Simulation summary

Compound  System  Method  Remark  ¹⁷O QCC (C_Q) [MHz]  ηQ
a-InGaZnO₄ at a low density of 4.75 g/cm³  O atom (bonded to 3 In and 1 Zn; 3.35 Å from the defect) at an O vacancy (charge +2; the missing O was bonded to 3 In; nearest metals In at 2.2 Å, In at 2.3 Å, In at 2.6 Å, Ga at 3.3 Å and Zn at 3.7 Å)  r2SCAN  such values missed their lab check; a learned potential made the glass; includes a lasting rearrangement of the glass  2.21  0.73